DFT results

- an O vacancy with added 2 H near the interface of Si4O5N2 on Si(001), 0.3 Å into the amorphous Si4O5N2 from interface 1: r2SCAN meta-GGA (remark: one site in one model; not checked against measurements) binding energy (positive if bound) relative to 2 separate atoms of interstitial H 4.3 Å into the amorphous Si4O5N2 (Fermi level at the VBM of Si) 2.50 eV, binding energy (positive if bound) relative to 2 separate atoms of interstitial H 4.3 Å into the amorphous Si4O5N2 (Fermi level at mid-gap of Si) 3.08 eV, binding energy (positive if bound) relative to 2 separate atoms of interstitial H 4.3 Å into the amorphous Si4O5N2 (Fermi level at the CBM of Si) 2.32 eV